Calculated properties

When a dilute Lu solute in Rh2Pt (Pnma) is calculated with r2SCAN, the heat of solution of Lu is -2.56 eV, the heat of solution of Lu at saturation is 1.79 eV, the change of volume by one atom of Lu is 7.4 Å³ and the binding energy of Lu with a vacancy is 0.19 eV.